Simulation summary

When Zr₆AlO (R3̄) is calculated with PBEsol, the volume is 19.1 Å³ per atom.
We ran HSE06 on Pd₈Zn₂As(001) (Immm) (13.2 Å thick) and found that its work function is 4.91 eV.
When a neutral La-on-Ni antisite in La4NiGa3 (Pmm2) (32-atom cell) is calculated with PBEsol, the density of states within about 0.4 eV of the Fermi level is 0.963 states/eV per atom.
When V_{Al}⁰ in MgInAl (I4mm) (relative to the pure elements, supercell of 27 atoms) is calculated with r2SCAN, the formation energy is 0.02 eV.
When a neutral Ti vacancy (next to 4 C and 2 N) in Ti3VC2N2 (P4/mmm) (32-atom cell, from the pure elements) is calculated with PET-OMAD-S (machine-learned potential), the formation energy is 5.83 eV.
When Co_{Pt} in L12 CrPt₃ (Pm3̄m) (site fraction 1/24) is calculated with r2SCAN, the largest spin moment on one atom is 3.209 μB.
We ran r²SCAN+rVV10 on Cu_{Zn} (site 3 of 4) in ordered Cd₀.₅Zn₀.₅S₀.₈₇₅Se₀.₁₂₅ (P3m1) (site fraction 1/12) (remark: doubtful: it includes the strain energy of another functional's geometry) and found that its substitution energy is 2.04 eV.
When As substituting for Cu in chalcopyrite CuGaTe2 (I-42d) (1 in 8) is calculated with r2SCAN, the mean distance from the doped site to its 4 nearest neighbours is 2.696 Å and the change in volume per atom is 2.218 %.